Computed values

compound & symmetry & case & functional & remark & result \\
\hline
reaction of the H$_{2}$F$_{3}$⁻ anion with Si(OH)F$_{2}$–OSi(OH)$_{3}$ (model compound for SiO$_{2}$) that cleaves the Si–O linkage in water & - & explicit solvation by 3 further H2O, 1 mol dm⁻³ etchant, by an associative mechanism & ωB97M-V/C-PCM//B3LYP-D4 & this method missed its lab check & ΔG‡ at 25 °C (maximum rise in G from the reactants or any prior minimum) 30.9 kJ mol⁻¹; log10 of the reaction rate per bond in 1/s from the Eyring equation at 25 °C with 1 M etchant 7.4 \\
clean InAs (110) & - & reaction H2Se(g) → SeH* + H* (dissociative adsorption; SeH goes to the In atom and H to the As atom) at two bonded surface atoms (bare In and bare As), in-plane supercell area 1.57 nm² & transition-state theory on HSE06-D3(BJ)//r2SCAN+rVV10 & r2SCAN+rVV10 missed its lab check on barriers & log10 of the gas-surface reaction rate in s⁻¹ per free site at a reactant gas pressure of 1 Torr and 400 °C 3.2; log10 of the gas-surface reaction rate in s⁻¹ per free site at a reactant gas pressure of 1 Torr and 550 °C 3.1; log10 of the gas-surface reaction rate in s⁻¹ per free site at a reactant gas pressure of 1 Torr and 700 °C 3.0; base-10 logarithm of the rate constant (s⁻¹) at 400 °C, with the adsorbed state as the initial state 7.0; base-10 logarithm of the rate constant (s⁻¹) at 550 °C, with the adsorbed state as the initial state 8.1; base-10 logarithm of the rate constant (s⁻¹) at 700 °C, with the adsorbed state as the initial state 8.8 \\
Zn_1 on monolayer WSe$_{2}$ & - & - & transition-state theory on rev-vdW-DF2 with r2SCAN+rVV10's prefactor & the same calculation in r2SCAN+rVV10 missed its lab check on barriers; only a scale, as the barrier is under 3 kT & single-path hopping rate in the most favourable direction at 25 °C 3.5e+11 s⁻¹; single-path hopping rate in the most favourable direction at 100 °C 3.9e+11 s⁻¹; single-path hopping rate in the most favourable direction at 250 °C 4.4e+11 s⁻¹; single-path hopping rate in the most favourable direction at 400 °C 4.7e+11 s⁻¹ \\
amorphous InGaZnO$_{4}$ containing an H_i defect & - & structure 7, 168 atoms per cell & HSE06 + transition-state theory with r2SCAN prefactors & a learned potential made the glass; the activation energy is too high, to judge by measurements & activation energy for defect diffusion (charge +1, 100–400 °C) 1.03 eV; log₁₀(D₀ / cm² s⁻¹) for charge state +1, 100–400 °C -2.2 \\
bixbyite indium(III) oxide & Ia-3, no. 206 & boron-on-indium substitution, In position with site symmetry C2, charge state q = +2, B off-centre in the optimised geometry & HSE06 hybrid DFT & - & 4th shortest B···O contact distance among O atoms adjacent to B or to its initial position 1.54 Å; radial force constant for the 4th shortest B–O contact (counting O atoms neighbouring B or its unrelaxed site) 4.1 eV/Å²; 5th shortest B···O contact distance among O atoms adjacent to B or to its initial position 2.48 Å; radial force constant for the 5th shortest B–O contact (counting O atoms neighbouring B or its unrelaxed site) 0.8 eV/Å²; 6th shortest B···O contact distance among O atoms adjacent to B or to its initial position 3.26 Å; radial force constant for the 6th shortest B–O contact (counting O atoms neighbouring B or its unrelaxed site) -0.6 eV/Å² \\
V_N–F pair near the SiO$_{2}$/GaN heterointerface on the polar faces & - & N-face GaN(000-1)/SiO$_{2}$, interface no. 2, 5.9 Å on the GaN side & r2SCAN meta-GGA & one site in one model; the same calculation in HSE06 missed its lab check & defect transition level (+2/0) above E$_{V}$ of GaN 2.10 eV \\
pre-reaction complex for the gas-phase abstraction reaction MoBr$_{4}$ + SiCl$_{3}$ → MoBr$_{3}$ + SiBrCl$_{3}$ & - & quartet electronic state & ωB97X-D3(BJ) & - & Mo–Br distance (bond broken in the reaction) 2.37 Å; Mayer bond order of the Mo–Br bond broken in the reaction 1.13; Si–Br separation for the bond created by the reaction 3.18 Å; silicon-bromine bond order from Mayer analysis for the bond that the reaction forms 0.07 \\
GaAs (110) surface, bare before adsorption, with 2.2 × 10¹⁴ O atoms/cm² adsorbed & - & 1.35 nm² slab cell & r2SCAN+rVV10 & a rebuilt layer, which a real surface needn't reach; this method missed its lab check on level shifts & HOMO level of the slab's upper half relative to vacuum -5.07 eV; E$_{CBM}$ − E$_{vac}$ for the slab's top half -3.86 eV \\
reaction of adsorbed NH$_{3}$ with adsorbed F to give adsorbed NH$_{2}$ and adsorbed HF on Rh(111) pre-covered with 11.9 F atoms per nm² & - & slab cell with a surface area of 1.01 nm² & harmonic transition-state theory on rev-vdW-DF2 & this method missed its lab check on clean surfaces' barriers; an adsorbed state may be short-lived; the layer rearranges into a higher form than its reference, and a lower one may exist; the barrier may be too high, as the path starts above the reactants' lowest state; the saddle has no imaginary mode on a rigid slab & lg(k$_{rev}$/s⁻¹) at 300 °C, site-normalised, unit coverages -0.1 \\
isolated Si adatom on a 1T-ZrS$_{2}$ monolayer & - & - & transition-state theory on PBEsol with r2SCAN+rVV10's prefactor & the same calculation in r2SCAN+rVV10 missed its lab check on barriers & single-path hopping rate in the most favourable direction at 25 °C 350 s⁻¹; single-path hopping rate in the most favourable direction at 100 °C 39000 s⁻¹; single-path hopping rate in the most favourable direction at 250 °C 8.3e+06 s⁻¹; single-path hopping rate in the most favourable direction at 400 °C 1.6e+08 s⁻¹ \\
α-cristobalite SiO2(101) with 4.9 NH2 per nm² & - & etch step (*O)3SiF + HF(g) + HF(g) → (*O)2SiF2 + *OH + HF(g) (HF breaking the Si-O back bond, with a second HF as the proton's relay), 1.63 nm² cell & r2SCAN+rVV10 & the surface is metastable, as it has a lower form & length of the newly formed Si–F bond in the product 1.58 Å; length of the newly formed O–H bond in the product 0.97 Å \\
fifth intermediate in the aqueous cleavage of the Si-N bond of Si(NH2)3-N(SiH3)2 (a cluster model of silicon nitride) by water (helped by H3PO4) & - & 3 further explicit waters, etchant at 1 mol/L, associative path; at this point: adduct & ωB97M-V/SMD//B3LYP-D4 & - & Si-N Wiberg bond order (bond to the leaving group) 0.62; intrinsic atomic orbital (IAO) charge of the departing nitrogen -1.32 e \\
reaction CH$_{3}$NH* → CH$_{3}$N* + H* on Al-terminated D023-ZrAl$_{3}$(110) & - & - & optB88-vdW//rev-vdW-DF2 & not checked against measurements & surface reaction energy ΔE, each adsorbate in its own cell 0.15 eV \\
ordered Mg$_{0.5}$Zn$_{0.5}$Se & P-4m2, no. 115 & platinum-on-zinc substitution, alloy with an ordered atomic arrangement & DD-RSH-CAM & - & Pt–Se nearest-neighbour bond length for charge +2 2.41 Å; off-center displacement of Pt (charge state +2) 0.03 Å; Pt–Se nearest-neighbour bond length for charge +1 2.47 Å; off-center displacement of Pt (charge state +1) 0.01 Å; Pt–Se nearest-neighbour bond length for charge 0 2.48 Å; off-center displacement of Pt (charge state 0) 0.32 Å \\
Si(100)-(2×1), with one Cl on each dimer atom & - & one impact of a neutral 75 eV Ar atom, incident along the normal, aimed at a point 0.1 Å from the highest atom, which is Cl, on a line that passes 0.10 Å from Cl 1.9 Å above the top and 0.67 Å from Si at the top, slab at 0 K, depths below the host's highest atom, negative above it & r2SCAN molecular dynamics & one trajectory, not a mean & PE gain (t = 37.2 fs) 9.64 eV; PE gain (t = 69.6 fs) 27.94 eV; PE gain (t = 152.2 fs) 47.03 eV; PE gain (t = 236.2 fs) 44.85 eV; PE gain (t = 278.2 fs) 39.99 eV; PE gain (t = 362.2 fs) 34.81 eV \\
monoclinic ZrO2 & P21/c & Ir on Zr's site, charge +1, spin 1, about C1 symmetry, nucleus: Zr with 7 O at 2.02 to 2.37 Å, 3.43 Å from the atom with the most spin & HSE06 hybrid DFT & not checked against measurements; the ground state is unsure & ⁹¹Zr nuclear quadrupole coupling constant (NQCC) -32.5 MHz; EFG asymmetry parameter η 0.75 \\
a-GaZnO (Ga:Zn = 5:1) & - & O vacancy with one H 2.9 Å away (charge 0; as H on metal; the missing O was bonded to 3 Ga; the metals nearest to the vacant site are Ga at 1.7 Å, Ga at 1.8 Å, Ga at 2.2 Å, Ga at 3.4 Å and Ga at 3.4 Å) & HSE06 hybrid DFT & not checked against measurements; a learned potential made the glass & energy relative to the average of the two neighboring charge states (positive if this form is never stable) 1.20 eV \\
a-InZnO (In:Zn = 1:2) & - & In atom (bonded to 6 O; 3.78 Å from the defect) at an O vacancy holding two H (charge 0; as two H on metals; the missing O was bonded to 2 In and 2 Zn; nearest metals Zn at 1.9 Å, In at 2.4 Å, Zn at 2.6 Å, In at 2.8 Å and Zn at 3.0 Å) & LAK on r2SCAN geometries & such values missed their lab check, which had only other elements; a learned potential made the glass & ¹¹⁵In quadrupole coupling C_Q (eQV_zz/h) -172 MHz \\
gaseous MnCl(CO)3 & - & name: tricarbonylchloromanganese & G0W0@ωB97X-D3(BJ)//ωB97X-D3(BJ) & not checked against measurements & ionisation energy of occupied level 7, counted from the highest, degenerate levels grouped 16.8 eV; ionisation energy of occupied level 8, counted from the highest, degenerate levels grouped 17.3 eV; ionisation energy of occupied level 9, counted from the highest, degenerate levels grouped 19.4 eV; ionisation energy of occupied level 10, counted from the highest, degenerate levels grouped 20.1 eV; ionisation energy of occupied level 11, counted from the highest, degenerate levels grouped 24.2 eV; ionisation energy of occupied level 12, counted from the highest, degenerate levels grouped 35.4 eV \\
wurtzite Al0.75Sc0.25N with Zr on 6.25% of the cation sites and compensating vacancies on 2.08% of the cation sites & - & (0001) film at -1% biaxial strain, one quasi-random Al32Sc12Zr3N48 cell, uniform polarization reversal through the layered hexagonal structure & DFT-LDA & not checked against measurements & energy barrier for polarization reversal 213.8 meV per formula unit; energy of the polarization-reversed state with respect to the starting state, for a fixed dopant arrangement 9.7 meV per formula unit; P$_{s}$ along c (ΔP/2) 107.0 μC cm⁻² \\
MoO$_{2}$Br$_{2}$ on Si-terminated tetragonal MoSi$_{2}$(112) at an initial Si adatom coverage of 16.9 × 10¹⁴ cm⁻² & - & slab cell with a surface area of 1.24 nm² & r2SCAN+rVV10//rev-vdW-DF2 & the same calculation in rev-vdW-DF2 missed its lab check on clean surfaces; the surface itself rearranges; the layer rearranges into a lower form than its reference; the layer has a lower arrangement that the search missed & energy of adsorption (negative = exothermic) -3.00 eV \\
Si$_{0.5}$Ge$_{0.5}$(100) fully covered by OH–Si–Ge–H dimers, with the adsorbates on alternating sides of the row & - & etch step (*GeH)(*Si)2Si(OH) + HF(g) + HF(g) → (*GeH)(*Si)SiF(OH) + *SiH + HF(g) (HF breaking the Si-Si back bond, with a second HF as the proton's relay), target Si bound before the step to O at 1.66 Å, Ge at 2.47 Å and two Si neighbours at 2.35 and 2.36 Å, 2.35 Å bond severed, in-plane cell area 1.22 nm² & HSE06-D3(BJ)//r2SCAN+rVV10 with a ωB97M-V cluster correction & not checked against measurements; one random arrangement of the alloy & combined adsorption energy E$_{ads}$ of both molecules in the pre-reaction complex (negative if favourable) -1.27 eV; ΔE (separated reactants → separated products) -0.70 eV; energy of reaction from infinitely separated reactants to surface-bound products prior to desorption -1.19 eV \\
Ge(100)-(2×1), with one H on each dimer atom & - & C atom (in C5H5Mg; bonded to H, 2 C and Mg; one of 5 alike) of the adsorbed product of the step Ge-H* + MgCp2 → Ge-Mg(C5H5)* + CpH, coverage 0.78 per nm² & HSE06 ΔSCF on r2SCAN+rVV10 geometries & its lab check passed, but had no case like this; the product may have lower forms & E$_{B}$(C 1s) (adsorbate-free surface E$_{vac}$ = 0, calibrated to one experimental line) 289.54 eV \\
gas-phase ligand-exchange reaction RuCl4 + Si2H6 → RuHCl3 + SiH3SiH2Cl & - & - & ωB97X-D3(BJ) & - & length of the newly formed Si–Cl bond in the second product 2.06 Å; Mayer bond index for the Si-Cl bond formed in the second product 1.11; Si Hirshfeld charge (reaction site, product 2) 0.25 e \\